Q: What does DFT (r2SCAN) give for C14 ZrFe2?
A: The magnetic moment is 1.22 μB per atom.
As measured, ZrFe2 (C15, Fd-3m) has a saturation moment per atom of 1.07 μB.

Task: estimate the DFT (r2SCAN) result for Cu2FeCrS4 in I-4.
Answer: atomic volume 18.1 Å^3/atom